Computed values

compound, space group, case, experiment, theory, remark, result
Ge3Si2C, No. 8, +2% isotropic strain within the (001) plane, -, r²SCAN, -, lattice constant a 12.52 Å; b-axis length 3.700 Å; lattice parameter c 5.185 Å; density 4.380 g cm⁻³; average nearest-neighbor distance ⟨d_NN⟩ 2.155 Å; shortest C nearest-neighbour distance 2.025 Å
Bi2Se3, No. 12, under an applied pressure of 1 GPa, Bi2Se3 (R-3m) at ambient pressure: density = 7.7 g/cm³ (293 K), HSE06+D3, -, lattice constant a 14.74 Å; b-axis length 4.007 Å; lattice parameter c 9.425 Å; density 7.828 g cm⁻³; average nearest-neighbor distance ⟨d_NN⟩ 2.719 Å; shortest Bi nearest-neighbour distance 2.713 Å
Mo4Ir2PtAg, Pmm2, -, -, r²SCAN, -, lattice constant a 2.753 Å; b-axis length 4.475 Å; lattice parameter c 9.829 Å; density 14.69 g cm⁻³; average nearest-neighbor distance ⟨d_NN⟩ 2.743 Å; shortest Mo nearest-neighbour distance 2.729 Å
Co2PtNi, Amm2, -, -, GGA-PBEsol, -, lattice constant a 4.097 Å; b-axis length 5.146 Å; lattice parameter c 8.857 Å; density 13.22 g cm⁻³; average nearest-neighbor distance ⟨d_NN⟩ 2.484 Å; shortest Ni nearest-neighbour distance 2.481 Å
YCoGa5, No. 123, -, "a = 4.218, c = 6.805 Å (HoCoGa5 type)", r²SCAN, -, lattice constant a 4.184 Å; lattice parameter c 6.758 Å; density 6.969 g cm⁻³; average nearest-neighbor distance ⟨d_NN⟩ 2.593 Å; shortest Y nearest-neighbour distance 2.958 Å; longest Y–neighbour distance in the first coordination sphere 2.970 Å
ordered Mg0.6Hg0.2Zn0.2S, No. 160, -, -, HSE06, -, lattice constant a 4.007 Å; lattice parameter c 49.06 Å; density 3.646 g cm⁻³; average nearest-neighbor distance ⟨d_NN⟩ 2.431 Å
mu-W6Fe7, -, -, a = 4.761 Å (D8_5 (μ)), GGA-PBEsol, doubtful, lattice constant a 4.693 Å; lattice parameter c 25.63 Å; density 15.22 g cm⁻³; average nearest-neighbor distance ⟨d_NN⟩ 2.462 Å
CsUO3Br, No. 11, [010] axis strained uniaxially by +2%, -, r²SCAN, -, lattice constant a 7.751 Å; b-axis length 4.270 Å; lattice parameter c 9.252 Å; density 5.607 g cm⁻³; average nearest-neighbor distance ⟨d_NN⟩ 2.293 Å; shortest Br nearest-neighbour distance 3.082 Å
ordered W1.5Mo1.5Pt, No. 115, -2.4% isotropic strain within the (001) plane, -, r²SCAN, -, lattice constant a 3.874 Å; lattice parameter c 8.165 Å; density 16.66 g cm⁻³; average nearest-neighbor distance ⟨d_NN⟩ 2.739 Å; shortest Mo nearest-neighbour distance 2.739 Å; longest Mo–neighbour distance in the first coordination sphere 2.816 Å
Nb3Si5C8, No. 156, under an applied pressure of 8 GPa, -, r²SCAN, -, lattice constant a 3.145 Å; lattice parameter c 21.32 Å; density 4.683 g cm⁻³; average nearest-neighbor distance ⟨d_NN⟩ 1.914 Å; shortest Nb nearest-neighbour distance 2.011 Å; longest Nb–neighbour distance in the first coordination sphere 2.183 Å
Ta2Cr3C2N3, No. 156, -0.75% isotropic strain within the (0001) plane, -, r²SCAN, -, lattice constant a 2.803 Å; lattice parameter c 13.62 Å; density 10.46 g cm⁻³; average nearest-neighbor distance ⟨d_NN⟩ 2.074 Å; shortest Ta nearest-neighbour distance 2.203 Å; longest Ta–neighbour distance in the first coordination sphere 2.241 Å
Sc6Sn2O, No. 164, -, -, r²SCAN, -, lattice constant a 6.332 Å; lattice parameter c 5.161 Å; density 4.848 g cm⁻³; average nearest-neighbor distance ⟨d_NN⟩ 2.434 Å